Q: What does r²SCAN give for tetragonal GaRu3W2 [#123]?
A: The absorption of a small sphere in water (400 to 700 nm) is 9.1 μm²/μm³ and the absorption of a small sphere in water (700 to 1350 nm) is 4.7 μm²/μm³.